Calculated properties

r²SCAN gives orthorhombic MnCoSi [Pnma, #62] an elastic tensor component C11 of 219 GPa, an elastic tensor component C12 of 95.9 GPa, an elastic tensor component C13 of 127 GPa, an elastic tensor component C22 of 267 GPa, an elastic tensor component C23 of 146 GPa and an elastic tensor component C33 of 328 GPa.

r2SCAN+U gives Ni7UO2(BO4)2(BO3)2 [Pnnm, #58] an elastic tensor component C44 of 75.6 GPa, an elastic tensor component C55 of 98.5 GPa and an elastic tensor component C66 of 91.7 GPa.

r²SCAN gives AlF3 [Cmmm] an elastic tensor component C44 of 55.0 GPa, an elastic tensor component C55 of 29.9 GPa and an elastic tensor component C66 of 35.0 GPa.

r²SCAN gives BaMg3In3 [Pmmn, #59] an elastic tensor component C44 of 20.2 GPa, an elastic tensor component C55 of 21.9 GPa and an elastic tensor component C66 of 38.7 GPa.